Computed values

Formula, Space group, Functional, Depth of the Ce³⁺ 5d level below the conduction band minimum [eV]
Gd1 La1 O5 Si1, No. 14, "PBEsol, at the excited state's structure", 0.67